Task: estimate the derived from HSE06, and from the study of doping limits (r2SCAN, against HSE06's band edges) result for Sr2H3Br (P-3m1).
Answer: width of the Fermi-level window between the doping limits 1.39 eV

Task: estimate the derived from HSE06, and from the study of doping limits (r2SCAN+rVV10, against HSE06's band edges) result for ordered Mg0.75Hg0.25Te (P-43m).
Answer: width of the Fermi-level window between the doping limits 0.84 eV

Task: estimate the derived from HSE06, and from the study of doping limits (r2SCAN+rVV10, against HSE06's band edges) result for Li3VS4 (P-43m).
Answer: width of the Fermi-level window between the doping limits 1.87 eV